We ran HSE06+D3(BJ) on ZrSn2S6 [C2/m, No. 12] and found that its electron effective mass is 0.65 m_e.

When Cd2PtAg [P4/mmm, No. 123] is calculated with r2SCAN+SOC, the average volume per atom is 17.8 Å3/atom.

When Sr10MgCd [I4/mmm] is calculated with DFT (r2SCAN), the calculated energy band gap is 0.00 eV.

We ran DFT (r2SCAN) on TaAu3Al2 [P4/mmm] and found that its formation energy from the elements is -0.22 eV per atom.

When ScRhZnAu [Pmmm, No. 47] is calculated with r2SCAN-L, the DOS within ~0.2 eV of EF is 0.524 states/eV per atom and the average electron speed at the Fermi level is 4.562 10⁵ m/s.

When rock-salt baria is calculated with hybrid DFT (HSE06), the calculated energy band gap is 3.28 eV. In experiments on it, the band gap is 3.8 eV (cubic, 300 K).

We ran DFT (LDA) on Y3Au2Ga [P4/mmm, No. 123] (+1.5% uniaxial deformation along [100]) and found that its average volume per atom is 21.7 Å3/atom.

We ran WC on PtAu2Zn [P4/mmm, No. 123] (fixed NiAu2Zn cell) (remark: doubtful) and found that its average electron speed at the Fermi level is 7.206 10⁵ m/s.